Calculated properties

When a Ga atom (bonded to 4 O at 1.83 to 1.86 Å) in In-Ga-O in the amorphous phase (In:Ga at. ratio 1:5) (defect-free, quenched sample 7) is calculated with r2SCAN meta-GGA (remark: such values missed their lab check; a learned potential made the glass), the quadrupole coupling C_Q of ⁷¹Ga is 16.8 MHz and the field-gradient asymmetry η is 0.28.